DFT results

tetragonal Sr2Pd4InGe3 (P-4m2) by r²SCAN -> mean Bader charge on strontium atoms 1.42 e, mean Bader charge on palladium atoms -0.74 e, mean Bader charge on indium atoms 0.36 e, mean Bader charge on germanium atoms -0.09 e
B2 silver monofluoride by r²SCAN -> mean Bader charge on silver atoms 0.73 e, mean Bader charge on fluorine atoms -0.73 e
rhombohedral Cs2Ag2CdCl6 (R-3m) by r2SCAN+rVV10 -> mean Bader charge on cesium atoms 0.89 e, mean Bader charge on silver atoms 0.52 e, mean Bader charge on cadmium atoms 1.22 e, mean Bader charge on chlorine atoms -0.67 e
rhombohedral PtAgBi6 (R-3) by r2SCAN+rVV10 -> mean Bader charge on platinum atoms -0.93 e, mean Bader charge on silver atoms -0.25 e, mean Bader charge on bismuth atoms 0.20 e
tetragonal Sr2AgGa4Al3 (P-4m2) by r²SCAN -> mean Bader charge on strontium atoms 1.35 e, mean Bader charge on silver atoms -0.58 e, mean Bader charge on gallium atoms -1.19 e, mean Bader charge on aluminum atoms 0.88 e
tetragonal Pd5AlSn (P4/mmm) by r²SCAN -> mean Bader charge on palladium atoms -0.50 e, mean Bader charge on aluminum atoms 1.76 e, mean Bader charge on tin atoms 0.76 e
tetragonal Ir4InSn6 (I-42m) by r²SCAN -> mean Bader charge on iridium atoms -1.15 e, mean Bader charge on indium atoms 0.57 e, mean Bader charge on tin atoms 0.67 e
orthorhombic silicon monotelluride (Cmc2_1) by r2SCAN+rVV10 -> mean Bader charge on silicon atoms 0.50 e, mean Bader charge on tellurium atoms -0.50 e